According to MACE-MPA-0 (machine-learned potential), monoclinic ordered SnS0.5Se0.125Te0.375 (C2/m) (+2% uniaxial strain along [001]) has a mean atomic volume of 28.4 Å³/atom.